a-InGaZnO4 model prepared by cooling at 270 K/ps, In atom (bonded to 5 O at 2.05 to 2.32 Å), pristine, quenched model 6 by HSE06 on r²SCAN geometries (remark: such values missed their lab check, which had only other elements; a learned potential made the glass) -> ¹¹⁵In nuclear quadrupole coupling constant (C_Q) -268 MHz